DFT results

Calculations on a neutral B-on-Fe antisite defect (B_Fe) in calcite-type FeBO3 (40-atom cell) with DFT-r2SCAN yield a calculated largest energy gap near the Fermi level of 1.713 eV and a calculated HOMO-LUMO gap of 1.713 eV.
Calculations on Te-site As (As_Te) (site 2 of 5) in rhombohedral Mg2BeCd2Te5 (R3m) (6.67% As) with DFT-PBE yield a calculated largest energy gap near the Fermi level of 1.226 eV and a calculated HOMO-LUMO gap of 0.000 eV.